DFT results

| crystal | symmetry | system | theory | remark | result |
|---|---|---|---|---|---|
| RaSr$_3$Zr$_4$O$_{12}$ | P4/mmm | - | r2SCANh | - | calculated band gap with spin-orbit coupling 4.62 eV; density 6.02 g/cm³; energy above competing phases 38 meV/atom |
| NaNdO$_2$ | I4$_1$/amd | temperature: 300, carriers: electrons, doping: 19 | r2SCAN's bands with HSE06's correction to the gap (with spin-orbit coupling) | 4f levels left out | calculated band gap with spin-orbit coupling 4.89 eV |
| ZnBeTe$_2$ | P$\bar{4}$m2 | gap: HSE06, wavelength: 589, thickness: 500 | HSE06 (with r2SCAN's spin-orbit coupling added) | - | calculated band gap with spin-orbit coupling 2.23 eV; calculated excess of the least direct gap over the band gap with spin-orbit coupling 0.27 eV |
| AgZnGaS3 | C222 | temperature: 300, carriers: holes, doping: 19 | r2SCAN's bands with HSE06's correction to the gap (with spin-orbit coupling) | - | calculated band gap with spin-orbit coupling 2.08 eV |
| Ti$_9$SnO$_{20}$ | C2/m | - | HSE06 hybrid DFT | - | calculated band gap with spin-orbit coupling 3.51 eV; density 4.58 g/cm³; energy above competing phases 38 meV/atom |
| BaSr$_3$Zr$_4$O$_{12}$ | P4/mmm | - | r2SCANh | - | calculated band gap with spin-orbit coupling 4.64 eV; density 5.55 g/cm³; energy above competing phases 37 meV/atom |